Simulation summary

r2SCAN+rVV10 predicts that Cs10Si4Te2Se in Cm has an average volume per atom of 44.6 A^3/atom.